First-principles data

optB88-vdW on rev-vdW-DF2 geometries run on bare Ni(111), ordered monolayer of the sulfonic acid C8H18O3S (R-SO3H → RSO3* + ½ H2, R = octyl), 3.21 molecules per nm², 1 per cell (remark: not checked against measurements; uncertain by about 0.2 μB) finished: change in the ferromagnetic slab's spin moment on coating = 0.2 μB per molecule